LDA run on In3GaSe2S2 in R3m, no. 160, biaxial ε∥ = -1%, (0001) plane finished: direction-averaged hole mass mh (harmonic mean) = 0.205 m_0
PBEsol run on Hf3N2O3 in Cmcm, no. 63 finished: direction-averaged hole mass mh (harmonic mean) = 0.899 m_0